Cd5Pb3S7Te in Cm by WC -> electron band mass 0.51 m₀
Bi2SbS2 in C2/m, (001) plane strained biaxially by +1.5% by DFT-r2SCAN -> total energy per atom referenced to zero strain 1.981 meV/atom, ⟨σ∥⟩ (tension positive) 0.729 GPa
Tl6WO12 in R-3, same cell size and shape as Bi6WO12 by DFT-r2SCAN -> calculated direct band gap 0.355 eV
digallium tritelluride in Fddd by DFT-r2SCAN (remark: doubtful: it includes the strain energy of another functional's geometry) -> formation energy per atom -0.16 eV atom⁻¹ [lab value: Ga2Te3 (F-43m): formation enthalpy -193 kJ/mol (298 K, calorimetry)]